DFT results

monoclinic HfO2 [P21/c], La on Hf's site next to W on Hf's site, charge -1, spin 1, about C1 symmetry, nucleus: O with 1 W at 2.00 Å, 1 Hf at 2.03 Å and 1 La at 2.41 Å, 2.0 Å from the atom with the most spin by DFT-HSE06 → ¹⁷O isotropic hyperfine coupling constant 0.24 MHz, ¹⁷O anisotropic HFCC A<sub>aniso</sub> (A∥ = A<sub>iso</sub> + 2A_aniso) -2.62 MHz, ¹⁷O quadrupole coupling constant -3.09 MHz, η 0.49, spin density integrated over the atom's Voronoi cell 0.065 electrons, net p-electron spin within the atom's projector augmented-wave sphere 0.017 electrons